First-principles data

PBEsol+D3 predicts that orthorhombic CH3Cl3Sn in Pnma, no. 62 has a calculated smallest direct gap of 3.690 eV. WC gives tetragonal Pt2VTa5 in P-4m2, no. 115 (magnetic ordering: ferromagnetic) (remark: doubtful: it includes the strain energy of another functional's geometry) a formation energy of -0.39 eV per atom. SCAN+rVV10 gives monoclinic RhSeSO8 in Cm, no. 8 a reflectance at 589 nm of 11.73 %, a refractive index at 589 nm of 2.031, an extinction coefficient at 589 nm of 0.125, a refractive index at 193 nm of 1.510 and an extinction coefficient at 193 nm of 0.738. GGA-PBEsol predicts that orthorhombic BiIn2S4 in Imma, no. 74 (+4.5% [010] uniaxial strain) has an energy relative to the unstrained cell of 4.101 meV/atom and a uniaxial stress, positive in tension of 1.120 GPa.